Calculated properties

## InGaZnO4 with an amorphous structure, O atom (neighbours Ga at 1.83 Å (which has 4 O), Zn at 1.93 Å (4 O), Zn at 1.98 Å (5 O); 3.64 Å from the defect) at an O vacancy with one H 4.0 Å away (charge -1; as H on metal; the missing O was bonded to 1 In, 1 Ga and 1 Zn; the metals nearest to the vacant site are Ga at 1.4 Å, In at 1.7 Å, Zn at 2.2 Å, Zn at 3.3 Å and In at 3.5 Å)
LAK on r2SCAN geometries results
remark: such values missed their lab check; a learned potential made the glass; metals trap two of the electrons, and in HSE06 such forms are almost never as stable as charge +1
¹⁷O QCC (C_Q): 4.25 MHz
quadrupolar asymmetry parameter ηQ: 0.36

## a-GaZnO (Ga:Zn = 1:1), O atom (bonded to 2 Ga and 1 Zn; 3.81 Å from the defect) at interstitial H (charge -1; as a hydroxyl; nearest metals Ga at 2.5 Å, Zn at 2.6 Å, Zn at 2.7 Å, Ga at 2.7 Å and Ga at 3.6 Å)
LAK on r2SCAN geometries results
remark: such values missed their lab check; a learned potential made the glass; metals trap two of the electrons; includes a lasting rearrangement of the glass
¹⁷O QCC (C_Q): -3.15 MHz

## amorphous In-Ga-Zn oxide (In:Ga:Zn = 1:4:1), O atom (bonded to 1 In and 2 Ga; 2.93 Å from the defect) at an O vacancy holding two H (charge +2; as one H on metal and a hydroxyl; the missing O was bonded to 1 In, 1 Ga and 1 Zn; nearest metals Ga at 2.0 Å, In at 2.2 Å, Zn at 2.2 Å, Ga at 3.2 Å and Ga at 3.8 Å)
LAK on r2SCAN geometries results
remark: such values missed their lab check; a learned potential made the glass
¹⁷O QCC (C_Q): 5.43 MHz

## amorphous In-Ga-Zn-O (In:Ga:Zn = 2:1:2), O atom (bonded to 1 Ga and 2 Zn; to 1 In, 1 Ga and 1 Zn without the defect; 3.29 Å from the defect) at interstitial H (charge -1; as a hydroxyl; nearest metals Zn at 2.4 Å, In at 2.5 Å, Zn at 2.7 Å, In at 2.9 Å and In at 3.0 Å)
HSE06 on r2SCAN geometries results
remark: such values missed their lab check; a learned potential made the glass; it may ionize in a larger cell; metals trap two of the electrons, and in HSE06 such forms are almost never as stable as charge +1
¹⁷O QCC (C_Q): 5.25 MHz

## a-GaZnO (Ga:Zn = 1:5), O atom (bonded to 4 Zn; 3.32 Å from the defect) at an O vacancy (charge 0; the missing O was bonded to 1 Ga and 3 Zn; nearest metals Zn at 1.5 Å, Zn at 1.6 Å, Zn at 1.6 Å, Ga at 2.6 Å and Zn at 3.2 Å)
LAK on r2SCAN geometries results
remark: such values missed their lab check; a learned potential made the glass
¹⁷O QCC (C_Q): 1.82 MHz

## amorphous In-Ga-Zn oxide (In:Ga:Zn = 2:1:1), O atom (bonded to 3 In and 1 Ga; 3.22 Å from the defect) at an O vacancy (charge 0; the missing O was bonded to 3 In and 1 Zn; nearest metals In at 1.8 Å, Zn at 2.1 Å, In at 2.3 Å, In at 2.3 Å and Ga at 3.3 Å)
LAK on r2SCAN geometries results
remark: such values missed their lab check; a learned potential made the glass
¹⁷O QCC (C_Q): -1.58 MHz

## amorphous In-Ga-Zn-O (In:Ga:Zn = 1:2:1), O atom (bonded to 1 In, 2 Ga and 1 Zn; 3.14 Å from the defect) at interstitial H (charge -1; as a hydroxyl; nearest metals Zn at 2.2 Å, Ga at 2.2 Å, In at 2.7 Å, Zn at 2.8 Å and Ga at 3.1 Å)
DFT (r2SCAN) results
remark: such values missed their lab check; a learned potential made the glass; metals trap two of the electrons, and in HSE06 such forms are almost never as stable as charge +1
¹⁷O QCC (C_Q): 2.26 MHz
quadrupolar asymmetry parameter ηQ: 0.47

## a-InZnO (In:Zn = 1:2), O atom (bonded to 1 In and 3 Zn; 3.28 Å from the defect) at an O vacancy with two H 4.1 and 4.2 Å away (charge 0; as two H on metals; the missing O was bonded to 4 In; the metals nearest to the vacant site are In at 2.3 Å, In at 2.6 Å, In at 2.6 Å, In at 2.8 Å and Zn at 3.0 Å)
DFT (r2SCAN) results
remark: such values missed their lab check; a learned potential made the glass
¹⁷O QCC (C_Q): -2.35 MHz
quadrupolar asymmetry parameter ηQ: 0.49

## amorphous In-Ga-Zn-O (In:Ga:Zn = 1:3:6), O atom (of a hydroxyl; neighbours Zn at 2.03 Å (which has 5 O), Zn at 2.19 Å (4 O), In at 2.28 Å (6 O); H at 0.982 Å; 0.98 Å from the defect) at an O vacancy holding two H (charge +2; as one H on metal and a hydroxyl; the missing O was bonded to 2 Ga and 1 Zn; nearest metals Ga at 1.8 Å, Ga at 1.9 Å, Zn at 2.6 Å, Zn at 3.2 Å and Ga at 3.4 Å)
DFT (r2SCAN) results
remark: such values missed their lab check; a learned potential made the glass
¹⁷O QCC (C_Q): -5.03 MHz
quadrupolar asymmetry parameter ηQ: 0.58

## amorphous In-Ga-Zn-O (In:Ga:Zn = 3:2:1), O atom (bonded to 3 In and 1 Ga; 2.68 Å from the defect) at an O vacancy holding two H (charge +2; as one H on metal and a hydroxyl; the missing O was bonded to 3 In and 1 Ga; nearest metals In at 2.1 Å, In at 2.2 Å, Ga at 2.4 Å, In at 2.4 Å and Ga at 3.7 Å)
HSE06 on r2SCAN geometries results
remark: such values missed their lab check; a learned potential made the glass
¹⁷O QCC (C_Q): 2.58 MHz

## amorphous In-Ga-Zn-O (In:Ga:Zn = 2:3:1), O atom (bonded to 1 In, 1 Ga and 1 Zn; 3.64 Å from the defect) at an O vacancy (charge 0; the missing O was bonded to 2 In, 1 Ga and 1 Zn; nearest metals In at 1.9 Å, Ga at 2.2 Å, Zn at 2.4 Å, In at 2.8 Å and Ga at 3.5 Å)
LAK on r2SCAN geometries results
remark: such values missed their lab check; a learned potential made the glass
¹⁷O QCC (C_Q): 3.24 MHz

## a-InZnO (In:Zn = 5:1), O atom (bonded to 4 In at 2.17 to 2.30 Å), defect-free, melt-quenched sample 6
r2SCAN with semicore states results
remark: such values missed their lab check; a learned potential made the glass
¹⁷O QCC (C_Q): 3.45 MHz

## a-InGaO (In:Ga = 1:5), O atom (bonded to 1 In and 2 Ga; 3.95 Å from the defect) at interstitial H (charge -1; as a hydroxyl; nearest metals Ga at 2.5 Å, Ga at 2.6 Å, Ga at 2.8 Å, Ga at 3.0 Å and Ga at 3.2 Å)
DFT (r2SCAN) results
remark: such values missed their lab check; a learned potential made the glass; metals trap two of the electrons, and in HSE06 such forms are almost never as stable as charge +1; includes a lasting rearrangement of the glass
¹⁷O QCC (C_Q): 5.90 MHz
quadrupolar asymmetry parameter ηQ: 0.55

## a-InGaO (In:Ga = 2:1), O atom (bonded to 3 In and 1 Ga at 2.12 to 2.34 Å), defect-free, melt-quenched sample 3
LAK on r2SCAN geometries results
remark: such values missed their lab check; a learned potential made the glass
¹⁷O QCC (C_Q): -1.15 MHz

## amorphous Ga-Zn oxide (Ga:Zn = 5:1), O atom (bonded to 3 Ga at 1.84 to 1.90 Å), defect-free, quenched sample 5
LAK on r2SCAN geometries results
remark: such values missed their lab check; a learned potential made the glass
¹⁷O QCC (C_Q): 5.48 MHz

## amorphous In-Ga oxide (In:Ga = 1:2), O atom (bonded to 2 In and 1 Ga; 3.51 Å from the defect) at an O vacancy holding two H (charge +2; as one H on metal and a hydroxyl; the missing O was bonded to 2 In and 1 Ga; nearest metals Ga at 1.9 Å, In at 2.3 Å, In at 2.4 Å, In at 3.4 Å and Ga at 3.5 Å)
LAK on r2SCAN geometries results
remark: such values missed their lab check; a learned potential made the glass; includes a lasting rearrangement of the glass
¹⁷O QCC (C_Q): 5.88 MHz

## a-GaZnO (Ga:Zn = 1:2), O atom (bonded to 4 Zn; 2.95 Å from the defect) at interstitial H (charge -1; as H on metal; nearest metals Zn at 1.7 Å, Zn at 1.8 Å, Zn at 1.9 Å, Zn at 2.6 Å and Zn at 3.3 Å)
HSE06 on r2SCAN geometries results
remark: such values missed their lab check; a learned potential made the glass; usually not the lowest form at this charge
¹⁷O QCC (C_Q): 2.10 MHz

## a-InGaO (In:Ga = 1:1), O atom (bonded to 1 In and 2 Ga; 2.88 Å from the defect) at an O vacancy holding two H (charge +2; as one H on metal and a hydroxyl; the missing O was bonded to 2 In and 1 Ga; nearest metals Ga at 1.8 Å, In at 2.3 Å, In at 2.9 Å, In at 3.7 Å and Ga at 3.7 Å)
DFT (r2SCAN) results
remark: such values missed their lab check; a learned potential made the glass
¹⁷O QCC (C_Q): 4.03 MHz
quadrupolar asymmetry parameter ηQ: 0.28

## amorphous In-Ga oxide (In:Ga = 3:1), O atom (bonded to 3 In; 3.92 Å from the defect) at interstitial H (charge +1; as a hydroxyl; nearest metals In at 2.5 Å, In at 2.7 Å, In at 2.9 Å, In at 3.2 Å and In at 3.3 Å)
LAK on r2SCAN geometries results
remark: such values missed their lab check; a learned potential made the glass
¹⁷O QCC (C_Q): 6.11 MHz

## amorphous In-Ga-Zn-O (In:Ga:Zn = 10:1:1), O atom (bonded to 4 In at 2.06 to 2.38 Å), defect-free, melt-quenched sample 6
LAK on r2SCAN geometries results
remark: such values missed their lab check; a learned potential made the glass
¹⁷O QCC (C_Q): 2.97 MHz

## amorphous In-Ga-Zn-O (In:Ga:Zn = 4:1:1), O atom (bonded to 2 In, 1 Ga and 1 Zn at 1.88 to 2.20 Å), defect-free, melt-quenched sample 7
LAK on r2SCAN geometries results
remark: such values missed their lab check; a learned potential made the glass
¹⁷O QCC (C_Q): -1.86 MHz

## amorphous In-Ga-Zn-O (In:Ga:Zn = 1:1:4), O atom (bonded to 2 In and 2 Zn; 2.57 Å from the defect) at an O vacancy holding two H (charge 0; as two H on metals; the missing O was bonded to 1 In, 1 Ga and 2 Zn; nearest metals Ga at 1.8 Å, Zn at 2.1 Å, In at 2.4 Å, Zn at 2.6 Å and Ga at 3.3 Å)
HSE06 on r2SCAN geometries results
remark: such values missed their lab check; a learned potential made the glass
¹⁷O QCC (C_Q): -0.85 MHz

## amorphous In-Ga-Zn-O (In:Ga:Zn = 2:1:3), O atom (bonded to 2 In and 2 Zn; 3.94 Å from the defect) at an O vacancy holding two H (charge +2; as one H on metal and a hydroxyl; the missing O was bonded to 4 In; nearest metals In at 2.2 Å, In at 2.2 Å, In at 2.5 Å, Zn at 3.0 Å and In at 3.1 Å)
DFT (r2SCAN) results
remark: such values missed their lab check; a learned potential made the glass; includes a lasting rearrangement of the glass
¹⁷O QCC (C_Q): 1.97 MHz
quadrupolar asymmetry parameter ηQ: 0.58

## amorphous In-Ga-Zn oxide (In:Ga:Zn = 1:3:2), O atom (bonded to 3 Ga; 3.57 Å from the defect) at an O vacancy (charge 0; the missing O was bonded to 2 Ga and 1 Zn; nearest metals Ga at 1.7 Å, Ga at 1.7 Å, Zn at 2.8 Å, Ga at 3.2 Å and Ga at 3.3 Å)
HSE06 on r2SCAN geometries results
remark: such values missed their lab check; a learned potential made the glass
¹⁷O QCC (C_Q): 6.58 MHz

## In2O3 with an amorphous structure, O atom (bonded to 3 In; 2.82 Å from the defect) at an O vacancy (charge 0; the missing O was bonded to 4 In; nearest metals In at 1.9 Å, In at 2.0 Å, In at 2.4 Å, In at 2.5 Å and In at 3.6 Å)
DFT (r2SCAN) results
remark: such values missed their lab check; a learned potential made the glass; it may ionize in a larger cell
¹⁷O QCC (C_Q): 4.78 MHz
quadrupolar asymmetry parameter ηQ: 0.57

## a-InZnO (In:Zn = 1:5), O atom (bonded to 2 In and 2 Zn; 3.78 Å from the defect) at two interstitial H from a split H2 (charge 0; as one H on metal and a hydroxyl; the metals nearest to either H are Zn at 1.6 Å, Zn at 2.4 Å, Zn at 2.5 Å, In at 2.6 Å and In at 2.7 Å)
HSE06 on r2SCAN geometries results
remark: such values missed their lab check; a learned potential made the glass; includes a lasting rearrangement of the glass
¹⁷O QCC (C_Q): 1.87 MHz

## amorphous In-Ga-Zn-O (In:Ga:Zn = 5:1:3), O atom (bonded to 2 In and 2 Zn; 3.76 Å from the defect) at interstitial H (charge -1; as a hydroxyl; nearest metals Zn at 2.3 Å, Zn at 2.4 Å, In at 2.5 Å, Zn at 2.7 Å and Ga at 2.8 Å)
DFT (r2SCAN) results
remark: such values missed their lab check; a learned potential made the glass; the structure isn't a minimum in HSE06; it may ionize in a larger cell; metals trap two of the electrons, and in HSE06 such forms are almost never as stable as charge +1; includes a lasting rearrangement of the glass; the sign means little, as η is near 1
¹⁷O QCC (C_Q): -1.52 MHz
quadrupolar asymmetry parameter ηQ: 0.94

## a-InZnO (In:Zn = 1:3), O atom (bonded to 2 In and 2 Zn; 3.88 Å from the defect) at interstitial H (charge -1; as a hydroxyl; nearest metals Zn at 2.4 Å, Zn at 2.4 Å, Zn at 2.7 Å, Zn at 2.8 Å and Zn at 2.9 Å)
DFT (r2SCAN) results
remark: such values missed their lab check; a learned potential made the glass; it may ionize in a larger cell; metals trap two of the electrons, and in HSE06 such forms are almost never as stable as charge +1; includes a lasting rearrangement of the glass
¹⁷O QCC (C_Q): 1.04 MHz
quadrupolar asymmetry parameter ηQ: 0.86